Calculated properties

| formula | symmetry | system | method | result |
|---|---|---|---|---|
| LuSe2Tl | No. 166 | keeping the ScTlSe2 lattice | GGA-PBEsol | mean nearest-neighbor separation 2.853 Å; ⟨d⟩ from the Lu site to its 6 NNs 2.753 Å |
| B6Y | No. 221 | +2.25% biaxial strain parallel to (111), zero out-of-plane strain | r²SCAN | mean nearest-neighbor separation 1.849 Å; smallest first-neighbour distance of yttrium 3.002 Å; d_max from Y to its first coordination shell 3.071 Å |
| TiVO4 | Cm | +3% uniaxial strain along [010], other dimensions held | GGA-PBE | mean nearest-neighbor separation 1.846 Å; smallest first-neighbour distance of titanium 1.778 Å; d_max from Ti to its first coordination shell 2.152 Å |
| InPt | No. 221 | keeping the InRh lattice | GGA-PBEsol | mean nearest-neighbor separation 2.763 Å; ⟨d⟩ from the Pt site to its 8 NNs 2.763 Å |
| AsBiGaIn | No. 156 | +2% biaxial strain parallel to (11-20), zero out-of-plane strain | DFT-LDA | mean nearest-neighbor separation 2.587 Å; smallest first-neighbour distance of indium 2.660 Å; d_max from In to its first coordination shell 2.923 Å |
| Mg3O4Zn | No. 12 | shear strain of +4.5% between the [100] and [010] directions | GGA-PBEsol | mean nearest-neighbor separation 2.068 Å; smallest first-neighbour distance of oxygen 2.064 Å; d_max from O to its first coordination shell 2.197 Å |
| Al2NP | R3m | +2% biaxial strain in the (11-20) plane, other dimensions held | GGA-PBEsol | mean nearest-neighbor separation 2.048 Å; smallest first-neighbour distance of aluminum 1.924 Å; d_max from Al to its first coordination shell 2.107 Å |
| CuAu-ordered AlAs2In | - | +2.4% biaxial strain parallel to (001), zero out-of-plane strain | GGA-PBEsol | mean nearest-neighbor separation 2.554 Å; smallest first-neighbour distance of arsenic 2.520 Å; d_max from As to its first coordination shell 2.657 Å |
| Mo2S8SnTi | No. 12 | +1.6% biaxial strain parallel to (001), zero out-of-plane strain | r²SCAN | mean nearest-neighbor separation 2.439 Å; smallest first-neighbour distance of sulfur 2.412 Å; d_max from S to its first coordination shell 2.625 Å |
| CdS4TeZn4 | No. 160 | +2% biaxial strain parallel to (0001), zero out-of-plane strain | GGA-PBE | mean nearest-neighbor separation 2.430 Å; smallest first-neighbour distance of zinc 2.363 Å; d_max from Zn to its first coordination shell 2.682 Å |
| BiLi6O6Rb | No. 166 | keeping the KLi6BiO6 lattice | GGA-PBE | mean nearest-neighbor separation 2.063 Å; ⟨d⟩ from the Rb site to its 24 NNs 3.083 Å |
| HfO6SnZn2 | No. 146 | +1.6% biaxial strain parallel to (10-10), zero out-of-plane strain | GGA-PBE | mean nearest-neighbor separation 1.998 Å; smallest first-neighbour distance of hafnium 2.077 Å; d_max from Hf to its first coordination shell 2.168 Å |
| GaIn3S2Se2 | No. 156 | +3% biaxial strain parallel to (0001), zero out-of-plane strain | PBE+D3(BJ) | mean nearest-neighbor separation 2.583 Å; smallest first-neighbour distance of gallium 2.480 Å; d_max from Ga to its first coordination shell 2.634 Å |
| Bi3LaO8 | No. 8 | +4.5% biaxial strain parallel to (100), zero out-of-plane strain | r²SCAN | mean nearest-neighbor separation 2.145 Å; smallest first-neighbour distance of lanthanum 2.376 Å; d_max from La to its first coordination shell 2.781 Å |
| LuNbO4 | P2/c | on the lattice of InNbO4 | GGA-PBEsol | mean nearest-neighbor separation 1.942 Å; ⟨d⟩ from the Lu site to its 6 NNs 2.206 Å |
| SnPbSe2 | R-3m | -3.6% biaxial strain in the (10-10) plane, other dimensions held | GGA-PBEsol | mean nearest-neighbor separation 2.906 Å; smallest first-neighbour distance of tin 2.889 Å; d_max from Sn to its first coordination shell 2.945 Å |
| Zr2NbCN2 | P-3m1 | on the lattice of Zr2VCN2 | GGA-PBE | mean nearest-neighbor separation 2.232 Å; ⟨d⟩ from the Nb site to its 6 NNs 2.198 Å |
| AlInS4Zn | No. 82 | keeping the ZnGaAlS4 lattice | DFT-LDA | mean nearest-neighbor separation 2.273 Å; ⟨d⟩ from the In site to its 4 NNs 2.424 Å |
| GaIn3N4 | P3m1 | +3.6% shear strain between [11-20] and [0001] | GGA-PBEsol | mean nearest-neighbor separation 2.070 Å; smallest first-neighbour distance of nitrogen 1.928 Å; d_max from N to its first coordination shell 2.178 Å |
| Ga3InSe4 | No. 156 | -1.5% biaxial strain parallel to (0001), zero out-of-plane strain | PBE+D3(BJ) | mean nearest-neighbor separation 2.500 Å; smallest first-neighbour distance of gallium 2.440 Å; d_max from Ga to its first coordination shell 2.611 Å |
| N2TaZr | No. 174 | keeping the TaVN2 lattice | GGA-PBEsol | mean nearest-neighbor separation 2.000 Å; ⟨d⟩ from the Zr site to its 6 NNs 2.094 Å |
| TiSi2-type Al2Ru | - | +2% [100] uniaxial strain, lateral dimensions fixed | r²SCAN | mean nearest-neighbor separation 2.578 Å; smallest first-neighbour distance of ruthenium 2.578 Å; d_max from Ru to its first coordination shell 2.764 Å |
| BaSc2ZrS4 | C2/m | +1.5% biaxial strain in the (001) plane, other dimensions held | GGA-PBE | mean nearest-neighbor separation 2.626 Å; smallest first-neighbour distance of zirconium 2.694 Å; d_max from Zr to its first coordination shell 2.723 Å |
| Bi2Mg2Sr | No. 164 | keeping the BaMg2Bi2 lattice | GGA-PBE | mean nearest-neighbor separation 3.115 Å; ⟨d⟩ from the Sr site to its 6 NNs 3.552 Å |
| S5TeZr3 | - | two-dimensional crystal | GGA-PBE | mean nearest-neighbor separation 2.589 Å; vertical distance between the top and bottom atoms 3.405 Å; lattice constant a 3.720 Å; b-axis length 19.36 Å; avg. 1NN shell distance (Zr site) 2.567 Å |
| T1-Mo5Si3 | - | +4.5% biaxial strain parallel to (110), zero out-of-plane strain | GGA-PBEsol | mean nearest-neighbor separation 2.572 Å; smallest first-neighbour distance of molybdenum 2.543 Å; d_max from Mo to its first coordination shell 3.360 Å |
| NbTa | No. 129 | -3% biaxial strain parallel to (001), zero out-of-plane strain | GGA-PBE | mean nearest-neighbor separation 2.809 Å; smallest first-neighbour distance of tantalum 2.812 Å; d_max from Ta to its first coordination shell 2.822 Å |
| CdS5Zn4 | No. 160 | +2.25% [0001] uniaxial strain, lateral dimensions fixed | GGA-PBEsol | mean nearest-neighbor separation 2.361 Å; smallest first-neighbour distance of cadmium 2.485 Å; d_max from Cd to its first coordination shell 2.542 Å |
| HfSe2 | No. 14 | +2% biaxial strain parallel to (100), zero out-of-plane strain | GGA-PBE | mean nearest-neighbor separation 2.693 Å; smallest first-neighbour distance of hafnium 2.646 Å; d_max from Hf to its first coordination shell 2.899 Å |
| C2SiZr | No. 160 | +3.6% biaxial strain parallel to (0001), zero out-of-plane strain | GGA-PBEsol | mean nearest-neighbor separation 2.006 Å; smallest first-neighbour distance of carbon 1.912 Å; d_max from C to its first coordination shell 2.149 Å |
| Hf2TiS6 | - | sheet, +1% biaxial strain in its plane | GGA-PBEsol | mean nearest-neighbor separation 2.474 Å; vertical distance between the top and bottom atoms 2.921 Å; smallest first-neighbour distance of titanium 2.428 Å; d_max from Ti to its first coordination shell 2.449 Å |
| yavapaiite-type BaMoO8P2 | - | +2% biaxial strain parallel to (001), zero out-of-plane strain | GGA-PBEsol | mean nearest-neighbor separation 1.687 Å; smallest first-neighbour distance of phosphorus 1.521 Å; d_max from P to its first coordination shell 1.568 Å |